At the r2SCAN level, Rh14CuZn (P4/mmm) shows an unscreened Drude plasma frequency ħω_p of 5.03 eV, a minimum Drude plasma frequency over polarization directions of 4.02 eV, a lowest volume plasmon energy Ep of 8.73 eV, a quasi-static Q_LSPR (−ε1/ε2) at 633 nm of 1.2, a solar energy absorption of an opaque layer of 19 % and a luminous transmittance T_lum for a 10 nm thin film of 12 %.
According to r2SCAN, orthorhombic Zr3Ni5 (Cmcm, #63) has an unscreened Drude plasma frequency ħω_p of 2.41 eV, a minimum Drude plasma frequency over polarization directions of 2.21 eV, a lowest volume plasmon energy Ep of 15.29 eV, a quasi-static Q_LSPR (−ε1/ε2) at 633 nm of 0.10, a solar energy absorption of an opaque layer of 37 % and a luminous transmittance T_lum for a 10 nm thin film of 18 %.
At the r2SCAN level, orthorhombic Mg2CuIn (Amm2, #38) shows an unscreened Drude plasma frequency ħω_p of 6.89 eV, a minimum Drude plasma frequency over polarization directions of 5.76 eV, a lowest volume plasmon energy Ep of 11.58 eV, a quasi-static Q_LSPR (−ε1/ε2) at 633 nm of 0.88, a solar energy absorption of an opaque layer of 24 % and a luminous transmittance T_lum for a 10 nm thin film of 17 %.
According to r2SCAN, orthorhombic NiZn2 (Cmcm, #63) has an unscreened Drude plasma frequency ħω_p of 6.19 eV, a minimum Drude plasma frequency over polarization directions of 5.44 eV, a lowest volume plasmon energy Ep of 13.68 eV, a quasi-static Q_LSPR (−ε1/ε2) at 633 nm of 0.37, a solar energy absorption of an opaque layer of 36 % and a luminous transmittance T_lum for a 10 nm thin film of 34 %.
At the r2SCAN level, tetragonal Rh4Ir4Pt5 (I4/m, #87) shows an unscreened Drude plasma frequency ħω_p of 5.62 eV, a minimum Drude plasma frequency over polarization directions of 5.26 eV, a quasi-static Q_LSPR (−ε1/ε2) at 633 nm of 1.0, a solar energy absorption of an opaque layer of 17 %, a luminous transmittance T_lum for a 10 nm thin film of 11 % and a spectral width of the hyperbolic regime of 0.00 eV.
At the r2SCAN level, cubic Sc6Zn2ON (Fm-3m, #225) shows an unscreened Drude plasma frequency ħω_p of 2.29 eV, a lowest volume plasmon energy Ep of 7.41 eV, a threshold photon energy ħω_ib for interband absorption of 0.34 eV, a solar energy absorption of an opaque layer of 52 %, a luminous transmittance T_lum for a 10 nm thin film of 21 % and an average interband contribution to Im(ε) in the 800–2500 nm range of 15.
According to r2SCAN, orthorhombic Ni6GeSb (Pmm2, #25) has an unscreened Drude plasma frequency ħω_p of 4.89 eV, a minimum Drude plasma frequency over polarization directions of 4.10 eV, a lowest volume plasmon energy Ep of 18.44 eV, a quasi-static Q_LSPR (−ε1/ε2) at 633 nm of 0.39, a solar energy absorption of an opaque layer of 40 % and a luminous transmittance T_lum for a 10 nm thin film of 33 %.
At the r2SCAN level, ScCuIn5 (P4/mmm) shows an unscreened Drude plasma frequency ħω_p of 5.73 eV, a minimum Drude plasma frequency over polarization directions of 5.49 eV, a lowest volume plasmon energy Ep of 11.94 eV, a quasi-static Q_LSPR (−ε1/ε2) at 633 nm of 0.40, a solar energy absorption of an opaque layer of 30 % and a luminous transmittance T_lum for a 10 nm thin film of 16 %.